Calculated properties

We ran DFT-r2SCAN on YSc2In2N5 (Imm2) (remark: doubtful) and found that its directionally averaged hole effective mass (harmonic mean) is 0.439 m₀.
When Cr4BiLiO8 (I-4m2) (uniaxially strained by +3.6% along [100]) is calculated with PW91 (remark: doubtful), the directionally averaged hole effective mass (harmonic mean) is 1.710 m₀.
When AlFeBi2O6 (Pmm2) (+2% biaxial strain in (001), no Poisson relaxation) is calculated with r²SCAN+rVV10 (remark: not the ground state; doubtful), the directionally averaged hole effective mass (harmonic mean) is 2.941 m₀.
When GaAgSeS (I212121) ((001) in-plane biaxial strain of -3%) is calculated with DFT (LDA), the directionally averaged hole effective mass (harmonic mean) is 0.190 m₀, the strain energy Es is 8.986 meV atom⁻¹ and the average in-plane stress (σxx + σyy)/2 (tensile > 0) is -2.219 GPa.
We ran WC on AlGaBN3 (P3m1) and found that its directionally averaged hole effective mass (harmonic mean) is 0.660 m₀.
We ran DFT-r2SCAN on ZnCaO2 (R3m) and found that its directionally averaged hole effective mass (harmonic mean) is 1.468 m₀.
When Ti2SrPbO6 (P4/mmm) is calculated with DFT-PBE, the directionally averaged hole effective mass (harmonic mean) is 0.510 m₀.
We ran DFT-PBE on WTeMo2O12 (P4) (remark: doubtful) and found that its directionally averaged hole effective mass (harmonic mean) is 1.860 m₀.
We ran DFT-PBE on SrAl2TiO6 (P4/mmm) and found that its directionally averaged hole effective mass (harmonic mean) is 0.623 m₀.
We ran r²SCAN+D4 on AlGaIn2O6 (R3) (+3% biaxial strain in (0001), no Poisson relaxation) and found that its directionally averaged hole effective mass (harmonic mean) is 2.646 m₀.
When Zn5S3SeTe (Imm2) (-1.5% biaxial strain in (001), no Poisson relaxation) is calculated with DFT-r2SCAN (remark: doubtful), the directionally averaged hole effective mass (harmonic mean) is 0.472 m₀.
We ran GLLB-SC on In2ScYN4 (Cm) (sheared by +3% between the [001] and [010] axes) (remark: doubtful) and found that its directionally averaged hole effective mass (harmonic mean) is 0.639 m₀.
We ran DFT-PBE on PbBaSi2O6 (Amm2) (remark: doubtful: it relaxed to a cell whose proportions differ from the given one's by over 8%) and found that its directionally averaged hole effective mass (harmonic mean) is 1.103 m₀.
We ran SCAN on AlGa2In2P5 (R3m) (pressure: 0.5 GPa) and found that its directionally averaged hole effective mass (harmonic mean) is 0.249 m₀.
When orthorhombic SrSnO3 (Pnma) is calculated with RPBE, the directionally averaged hole effective mass (harmonic mean) is 2.041 m₀.
When HfSiO4 (Imm2) (at the lattice parameters of GeSiO4) is calculated with DFT-r2SCAN (remark: doubtful), the directionally averaged hole effective mass (harmonic mean) is 1.819 m₀.
When MgCdZnS3 (P3m1) is calculated with PBE+D3(BJ), the directionally averaged hole effective mass (harmonic mean) is 0.461 m₀.
We ran DFT-PBEsol on In3Cu4ScO8 (C2/m) (remark: doubtful) and found that its directionally averaged hole effective mass (harmonic mean) is 4.275 m₀.
When a two-dimensional (2D) nanosheet of In4TeSeS2 (+2% in-plane uniaxial strain perpendicular to the shortest lattice vector, other dimensions fixed) is calculated with DFT-PBEsol, the directionally averaged hole effective mass (harmonic mean) is 3.064 m₀.
When SiO2 (P6222) (+2.4% biaxial strain in the (0001) plane) is calculated with DFT-PBE (remark: doubtful: the differences between the cells may be largely numerical noise or rounding), the directionally averaged hole effective mass (harmonic mean) is 2.463 m₀.
When ScInGa2O6 (Cm) (+2% biaxial strain in the (001) plane, other dimensions held) is calculated with DFT (LDA) (remark: doubtful), the directionally averaged hole effective mass (harmonic mean) is 1.002 m₀.
When NiN6H12O4 (C2/m) (under uniaxial strain of +3.6% in the [010] direction, other dimensions fixed) is calculated with rev-vdW-DF2 (remark: doubtful), the directionally averaged hole effective mass (harmonic mean) is 4.956 m₀.
We ran DFT (LDA) on Zn4CdTe5 (I-4m2) (under uniaxial strain of +1% in the [001] direction, other dimensions fixed) and found that its directionally averaged hole effective mass (harmonic mean) is 0.169 m₀, its strain energy Es is 0.528 meV atom⁻¹ and its uniaxial normal stress (compression negative) is 0.728 GPa.
We ran DFT-PBEsol on AlGaO3 (Cm) ((100) in-plane biaxial strain of -2.4%) (remark: doubtful) and found that its directionally averaged hole effective mass (harmonic mean) is 3.687 m₀.
When Hf2GeO6 (Immm) is calculated with DFT-r2SCAN (remark: doubtful), the directionally averaged hole effective mass (harmonic mean) is 1.010 m₀.
When Al3As2Sb (P3m1) is calculated with r²SCAN+rVV10, the directionally averaged hole effective mass (harmonic mean) is 0.255 m₀.
We ran DFT-r2SCAN on AgKO (I4/mmm) (remark: doubtful) and found that its directionally averaged hole effective mass (harmonic mean) is 3.245 m₀.
We ran DFT-r2SCAN on BaCd2P2 (P-3m1) and found that its directionally averaged hole effective mass (harmonic mean) is 0.193 m₀.
We ran DFT-PBEsol on Ti2Mg3O7 (Cmc21) ((001) in-plane biaxial strain of +1.2%) and found that its directionally averaged hole effective mass (harmonic mean) is 1.012 m₀, its strain energy Es is 2.408 meV atom⁻¹ and its average in-plane stress (σxx + σyy)/2 (tensile > 0) is 3.435 GPa.
We ran DFT-r2SCAN on Be2ScN2Cl (P-6m2) and found that its directionally averaged hole effective mass (harmonic mean) is 0.906 m₀.
We ran DFT-PBEsol on NbPb2ScO6 (Pmm2) (remark: doubtful) and found that its directionally averaged hole effective mass (harmonic mean) is 0.543 m₀.
We ran DFT-r2SCAN on SnTiPb2O6 (I4/m) (remark: doubtful) and found that its directionally averaged hole effective mass (harmonic mean) is 0.945 m₀.